With DD-PBE0 on HSE06 geometries, we obtain for F on O's site next to La on Zr's site in monoclinic ZrO2 [P21/c] (charge +1, spin 1/2, on the O site with 3 Zr at a mean 2.09 Å, about C1 symmetry, nucleus: Zr with 7 O at 2.03 to 2.32 Å, 3.95 Å from the atom with the most spin) (remark: a lower, rearranged state exists; the isotropic part lacks core polarization) a b(⁹¹Zr) (axial hf coupling, A∥ = a + 2b) of -3.89 MHz.